Calculated properties

AlSiS [#166], temperature: 300
functional: HSE06+D3
phonon thermal conductivity along c at 300 K from Boltzmann transport calculations with the HSE06 hybrid functional: 4.17 W/m-K

Ni3Be2Si2 [R3m]
functional: r2SCAN meta-GGA
density ρ: 5.64 g/cm³
formation energy with respect to competing phases: 15 meV atom⁻¹
atomization energy per atom: 4.87 eV/atom
Fermi-level density of states: 0.32 per eV per atom

Sc3Ru3GeSi2 [#189]
functional: r2SCAN meta-GGA
atomic volume: 15.7 A^3/atom

HfOs2Ir2Ga3 [#160]
functional: DFT (PBEsol)
formation energy per atom: -0.38 eV/atom

ScBi2 [#129]
functional: r2SCAN meta-GGA
net magnetic moment μ: 0.00 Bohr magnetons per atom

K6MgCl8 [#194]
functional: r2SCAN meta-GGA
net magnetic moment μ: 0.00 Bohr magnetons per atom

LiSnSb [P4/nmm], (100) surface
functional: r2SCAN meta-GGA
workfunction: 3.69 eV

(10-10) Ba3Ir2O9 surface [#194]
functional: r2SCAN meta-GGA
specific surface energy: 0.41 J/m2

ScGa2RhO6 [Cm]
functional: r2SCAN meta-GGA
density ρ: 5.60 g/cm³
formation energy with respect to competing phases: 28 meV atom⁻¹
atomization energy per atom: 5.43 eV/atom

CuAu-ordered GaAlAs2 [#115]
functional: r2SCAN meta-GGA
atomic volume: 22.8 A^3/atom

(100) Na2NiTiO4 surface [#57]
functional: r²SCAN+U
specific surface energy: 1.09 J/m2

CaSn4Te5 [Imm2], (141) surface
functional: r²SCAN+rVV10
specific surface energy: 0.39 J/m2